Calculated properties

the dissociation of adsorbed SiCl(CH3)3 into adsorbed Si(CH3)3 and Cl on Mo(110) was studied in rev-vdW-DF2 (remark: this method missed its lab check), where its activation barrier relative to the adsorbed reactant equals 0.36 eV and its energy of the activated complex relative to the reactant in the gas phase equals -0.32 eV.
Within rev-vdW-DF2, the reaction Ti(NH2)F2* → Ti(HF)(NH)F* on N/Ti-terminated TiN(100) (remark: this method missed its lab check; only an estimate, as no saddle converged) is found to have an activation barrier relative to the adsorbed reactant of 2.29 eV.
Within r2SCAN+rVV10//rev-vdW-DF2, the reaction acac* → CH3C(O)CHC(CH2)O* + H* on Si-terminated NiSi2(111) (acac: acetylacetonate) (remark: the same calculation in rev-vdW-DF2 missed its lab check) is found to have an activation barrier relative to the adsorbed reactant of 0.58 eV.
Within RPBE//rev-vdW-DF2, C2H4* → CH2CH* + H* on Ru(0001) already carrying 9.8 × 10¹⁴ CH/cm² (supercell area of 1.02 nm²) is found to have an activation barrier relative to the adsorbed reactant of 0.60 eV, a reverse activation energy relative to the separately adsorbed products of 0.88 eV and a ΔETS relative to the clean surface (gas-phase reference for both) of 0.85 eV.
Within rev-vdW-DF2, the reaction C6H6* → cyclo[CCHCHCHCHCH]* + H* on Al-terminated γ-TiAl(110) (remark: this method missed its lab check) is found to have an activation barrier relative to the adsorbed reactant of 1.37 eV and an energy of the activated complex relative to the reactant in the gas phase of 0.89 eV.
H2* → 2 H* on Ni/Si-terminated NiSi(111) was studied in RPBE//rev-vdW-DF2, where its activation barrier relative to the adsorbed reactant equals 0.28 eV and its energy of the activated complex relative to the reactant in the gas phase equals 0.29 eV.
Within optB88-vdW//rev-vdW-DF2, the reaction SiCl2* → SiCl* + Cl* on Rh(211) (remark: the same calculation in rev-vdW-DF2 missed its lab check) is found to have an activation barrier relative to the adsorbed reactant of 0.02 eV and an energy of the activated complex relative to the reactant in the gas phase of -3.69 eV.
the reaction AlCpCl* → AlCl* + (Cp)* on Al/Rh-terminated RhAl(110) was studied in rev-vdW-DF2 (remark: this method missed its lab check), where its activation barrier relative to the adsorbed reactant equals 0.29 eV.
Within rev-vdW-DF2, the reaction SiCl3CH3* → SiCl2CH3* + Cl* on Ni(111) (remark: this method missed its lab check) is found to have an activation barrier relative to the adsorbed reactant of 0.41 eV and an energy of the activated complex relative to the reactant in the gas phase of -0.08 eV.
Within optB88-vdW//rev-vdW-DF2, the reaction Al(N(CH3)2)(CH3)* → Al(N(CH3)2)* + CH3* on W(110) (remark: the same calculation in rev-vdW-DF2 missed its lab check) is found to have an activation barrier relative to the adsorbed reactant of 0.64 eV.
Within RPBE//rev-vdW-DF2, the elementary step SiCl4* → SiCl3* + Cl* on the Ni-terminated (100) surface of δ-Ni2Si (axes b < a < c) (remark: the saddle is mainly another motion than the bond's breaking) is found to have an activation barrier relative to the adsorbed reactant of 0.50 eV and an energy of the activated complex relative to the reactant in the gas phase of 0.59 eV.
Within optB88-vdW//rev-vdW-DF2, the reaction TiI4* → TiI3* + I* on Si/Ti-terminated C54-TiSi2(131) (axes a < b < c) (remark: the same calculation in rev-vdW-DF2 missed its lab check; the saddle has no imaginary mode on a rigid slab; it probably has a faster way to split) is found to have an activation barrier relative to the adsorbed reactant of 0.01 eV and an energy of the activated complex relative to the reactant in the gas phase of -3.94 eV.
SiHCl3* → SiCl3* + H* on F-precovered, Si-terminated tetragonal MoSi2(112) (16.9 F/nm²) (supercell area of 1.24 nm²) was studied in r2SCAN+rVV10//rev-vdW-DF2 (remark: the same calculation in rev-vdW-DF2 missed its lab check on clean surfaces' barriers; the surface itself rearranges; the layer rearranges into a higher form than its reference, and a lower one may exist; may include a further rebuilding of the surface; further bonds break past the saddle), where its activation barrier relative to the adsorbed reactant equals 3.71 eV, its reverse activation energy relative to the separately adsorbed products equals 2.62 eV, its energy of the activated complex relative to the reactant in the gas phase equals 3.29 eV and its ΔETS relative to the clean surface (gas-phase reference for both) equals 3.11 eV.
loss of one H atom from adsorbed CH3C(CH)CH3 to the surface, forming CH3C(C)CH3* and H*, on Al-terminated Al3Ti(110) was studied in RPBE//rev-vdW-DF2, where its activation barrier relative to the adsorbed reactant equals 0.57 eV.
cleavage of the bond between Al and CH3CH(CH2)CH3 in CpAl(CH3CH(CH2)CH3)2* yielding CpAl(CH3CH(CH2)CH3)* + CH3CH(CH2)CH3* on the Al/Ir-terminated IrAl(110) slab was studied in RPBE//rev-vdW-DF2, where its activation barrier relative to the adsorbed reactant equals 0.32 eV and its energy of the activated complex relative to the reactant in the gas phase equals -0.44 eV.
the formation of Mo(NH)* and Br* from Mo(NH)Br* on the Mo/N-terminated β-Mo2N(001) slab was studied in optB88-vdW//rev-vdW-DF2 (remark: the same calculation in rev-vdW-DF2 missed its lab check; the saddle has no imaginary mode on a rigid slab; the program warned about an electronic state), where its activation barrier relative to the adsorbed reactant equals 0.74 eV.